Computed values

[r2SCAN+rVV10 with HSE06 band edges] MgI2(0001) (P-3m1)/La2O3(01-11) (P-3m1) stack: valence offset (film less substrate) = -0.84 eV, conduction offset (film less substrate) = -1.97 eV
[HSE06 with spin–orbit coupling] AlAs0.3125Sb0.6875/InAs heterostructure on AlAs0.3125Sb0.6875(001): electron barrier from the first layer into the second = -1.216 eV, hole barrier from the first layer into the second = 0.033 eV, calculated first layer's gap = 1.495 eV, calculated second layer's gap = 0.312 eV
[r2SCAN with HSE06 band edges] β-Ga2O3(100) with a Zr2Rh overlayer (remark: this method failed its lab check): electron barrier = 0.13 eV, hole barrier = 4.05 eV
[r2SCAN+rVV10 with HSE06 band edges] BaTe2(101) (I4/mcm)/MgB7(001) (Imma) stack: valence offset (film less substrate) = 0.72 eV, conduction offset (film less substrate) = -0.35 eV
[a dielectric-dependent hybrid with spin–orbit coupling] PbZrO3/PbHfO3 on PbZrO3(001): hole barrier from the first layer into the second = -0.047 eV, calculated first layer's gap = 3.495 eV, calculated second layer's gap = 3.298 eV
[HSE06 with spin–orbit coupling] Al0.5625Ga0.4375As0.4375P0.5625/In0.25Al0.75As0.875P0.125 heterostructure on GaAs(001): electron barrier from the first layer into the second = 0.089 eV, hole barrier from the first layer into the second = -0.115 eV, calculated first layer's gap = 1.858 eV, calculated second layer's gap = 1.832 eV
[r2SCAN+rVV10 with HSE06 band edges] Td-WTe2–h-BN monolayer interface: electron barrier = 3.435 eV, hole barrier = 2.185 eV
[DFT (r2SCAN)] SnP3 on Si(110): interface energy = 0.41 J/m²
[DFT (r2SCAN)] Si(001) with a ScSi overlayer, with Ir segregated at the interface: interface energy = 0.72 J/m²
[r2SCAN+rVV10] CdSe(11-20) (P6_3mc)/In2O3(100) (Ia-3) interface: shortest distance across = 2.12 Å
[r2SCAN+rVV10] film of Bi(0001) on SnO2-terminated cubic perovskite-type BaSnO3(001): spacing = 2.22 Å
[r2SCAN+rVV10] MgO(100) (Fm-3m)/NiAl(110) (Pm-3m) interface (remark: this method missed its lab check): static permittivity of the film along the normal = 9.88